{"compound": "W deposition on an W(110) substrate by thermal ALD with sequential exposures to W(C6H6)2 and then O2", "system": "doses: 10 Pa for 2 s then 100 Pa for 10 s, with 5 s purges", "method": "a mean-field microkinetic model on optB88-vdW//rev-vdW-DF2 (worse than guessing on published processes)", "remark": "this model missed its lab check; the growth of metal is probably false, as such processes give oxides; the model has no sink for the precursor's carbon, so any that stays limits growth; saturation is unsure, as dense layers rebuild the surface; self-limited growth", "net W growth per cycle (400 °C) [atoms/nm²]": 2.7}